crystal; space group; method; result
CsCeP4O12; P21; r²SCAN+U; magnetization M 0.06 Bohr magnetons per atom
Ag8SnTe6; Pmn21; r²SCAN+rVV10; E(VB) − E(VB−1) 0.03 eV